HSE06 predicts that As-on-Ga substitution close to the Al₂O₃/In₀.₅Ga₀.₅As(001) interface, In₀.₅Ga₀.₅As cation-terminated (3.1 Å from interface 1 toward the In₀.₅Ga₀.₅As bulk, top cation-terminated (001) In₀.₅Ga₀.₅As/Al₂O₃ boundary, bonds to 4 As) (remark: one site in one model; this method missed its lab check) has a transition level above valence band of In0.5Ga0.5As (+2/+1) of 0.23 eV, a transition level below conduction band of In0.5Ga0.5As (+2/+1) of 0.29 eV, a transition level above valence band of amorphous Al2O3 (+2/+1) of 2.61 eV and a transition level below conduction band of amorphous Al2O3 (+2/+1) of 2.82 eV. TASK predicts that In_P near the pseudomorphic In₀.₅Ga₀.₅As/InP(001) heterointerface (depth 8.1 Å in InP from interface 1, 4 In nearest neighbours) (remark: one site in one model; one charge is only metastable; the same calculation in HSE06 missed its lab check) has a transition level above valence band of In0.5Ga0.5As (-1/-2) of 0.87 eV.